Calculated properties

| Formula | Space group | Case | Functional | Remark | Result |
|---|---|---|---|---|---|
| In2Ti2O7 | C2/m, No. 12 | - | r²SCAN | - | volume 13.8 Å³/atom |
| HfTiGe4 | C2/m | (110) surface, 8.9 Å film | GGA-PBEsol | - | mean nearest-neighbour distance 2.683 Å; geometric slab thickness excluding atomic radii 7.478 Å; smallest interatomic separation 2.569 Å |
| (100)-oriented Cd3S2Te surface | Imm2, No. 44 | 4.3 Å film | HSE | - | γ_surf 0.24 J/m² |
| Zr2WGe2 | P4/mbm, No. 127 | Nb-on-Zr substitution (Nb_Zr), 1 in 12 | r²SCAN | - | substitutional energy 1.05 eV |
| BeZnS2 | Pna21, No. 33 | - | HSEsol | - | computed width of the largest electronic gap close to EF 4.543 eV; computed energy gap between occupied and unoccupied states 4.543 eV |
| MgAu2F8 | C2/m | Cl substituting for F (site 1 of 3), 1 in 24 | SevenNet-0 (machine-learned potential) | doubtful: it includes the strain energy of another functional's geometry | substitutional energy 1.44 eV |
| (010)-oriented Cs2BaCd2Se4 surface | C2/m, No. 12 | 6.7 Å film | HISS+SOC | - | computed direct gap Eg,dir 1.445 eV |
| Ni2Mn3O8 | C2/m | Fe substituting for Ni, 1 in 8 | r²SCAN | - | substitutional energy -0.62 eV |
| YAlCO | R-3m | (11-20) surface, 3.4 Å film | HSEsol | - | computed energy gap 1.84 eV |
| SrCaMgP2 | Cmc21, No. 36 | - | GGA-PBEsol | - | Debye temperature from elastic constants 376.2 K |
| NbWCrN3 | Cm, No. 8 | - | HSE | - | DOS within ~0.4 eV of EF 0.040 states/eV per atom; largest local magnetic moment (spin contribution) 2.947 Bohr magnetons |
| ZrPt2S2Te4 | P3m1 | - | r²SCAN+rVV10 | - | DOS within ~0.4 eV of EF 0.384 states/eV per atom |
| ordered Mg0.4Zn0.6S0.8Se0.2 | Cm, No. 8 | neutral S vacancy (V_S) (site 4 of 4), 30-atom cell, from the pure elements | r²SCAN | - | energy of formation 4.38 eV |
| Ba4PtAg2 | C2/m, No. 12 | - | GGA-PBEsol | - | volume 37.4 Å³/atom |
| barium aluminum tantalate | Fm-3m, No. 225 | Nb-on-Ta substitution (Nb_Ta), 1 in 4 | DSH | - | computed width of the largest electronic gap close to EF 5.984 eV; computed energy gap between occupied and unoccupied states 5.984 eV |
| CeRuSn | C2/m | (010) surface, 9.5 Å film | N12 | - | computed energy gap 0.00 eV |
| strontium orthogermanate | Ama2, No. 40 | La-on-Sr substitution (La_Sr) (15-fold site), 1 in 8 | TASK | - | net spin magnetisation per cell 1 Bohr magnetons; largest local magnetic moment (spin contribution) 0.242 Bohr magnetons |
| Sc2Pt7RhIn6 | Pm, No. 6 | - | HSE | - | volume 17.5 Å³/atom |
| InAl2NP2 | I-4m2, No. 119 | C-on-N substitution (C_N), 1 in 5 | r²SCAN0 | - | computed width of the largest electronic gap close to EF 1.978 eV; computed energy gap between occupied and unoccupied states 1.978 eV; net spin magnetisation per cell 1 Bohr magnetons; largest local magnetic moment (spin contribution) 0.581 Bohr magnetons |
| UV2O6 | P-31m, No. 162 | - | r²SCAN | doubtful | computed energy gap 0.00 eV |
| thortveitite-type indium disilicate | - | - | r²SCAN | - | computed width of the largest electronic gap close to EF 3.626 eV; computed energy gap between occupied and unoccupied states 3.626 eV |
| MgBe5NiO8 | Immm, No. 71 | - | AK13 | - | average electron effective mass 1.18 m0 |
| MgGa2Se2Te2 | C2 | - | HSE | - | unit cell dimension a 8.342 Å; unit cell dimension b 11.25 Å; c-axis length 5.928 Å; density 4.713 g/cc; mean nearest-neighbour distance 2.512 Å; β (conventional cell) 133.0 degrees |
| (111)-oriented Mg6Si2N surface | Fm-3m, No. 225 | 4.9 Å film | DFT-LDA | doubtful: it includes the strain energy of another functional's geometry | γ_surf 0.87 J/m² |
| CeBr3 | P63/m | - | GGA-PBEsol | - | largest local magnetic moment (spin contribution) 0.985 Bohr magnetons |
| (010)-oriented In2AlF6 surface | C2/m, No. 12 | 7.2 Å film | SG4 | doubtful | workfunction 5.43 eV |
| ThCr2Si2-type RbCo2Se2 | I4/mmm | (100) surface, 7.6 Å film | HSE03 | - | DOS within ~0.2 eV of EF 0.076 states/eV per atom; spin polarization P close to the Fermi level -98.36 %; largest local magnetic moment (spin contribution) 2.370 Bohr magnetons |
| Mg5CuZn4 | P4/mmm | neutral Cu vacancy, 40-atom cell, from the pure elements | HSE | doubtful: it includes the strain energy of another functional's geometry | energy of formation 0.45 eV |
| calcium nickel nitride | P42/mmc, No. 131 | Co-on-Ni substitution (Co_Ni), 1 in 8 | HSE | doubtful | net spin magnetisation per cell 7 Bohr magnetons; largest local magnetic moment (spin contribution) 1.713 Bohr magnetons |
| LiTi3O6 | R3, No. 146 | neutral Li vacancy (V_Li), 40-atom cell | GGA-PBEsol | - | DOS within ~0.4 eV of EF 0.439 states/eV per atom; spin polarization P close to the Fermi level 24.61 %; net spin magnetisation per cell 2.819 Bohr magnetons; largest local magnetic moment (spin contribution) 0.238 Bohr magnetons |
| ordered Sc0.5In0.25Al0.25N | P4/mmm, No. 123 | - | r²SCAN+D3(BJ)-ATM | - | formation enthalpy -1.37 eV atom⁻¹ |
| Mg2CuGaS4 | I-42m, No. 121 | Pt-on-Cu substitution (Pt_Cu), 1 in 5 | r²SCAN | - | unit cell dimension a 5.552 Å; c-axis length 10.75 Å; avg. dopant–NN distance (4 neighbors) 2.423 Å; lattice volume change on a per-atom basis 0.568 % |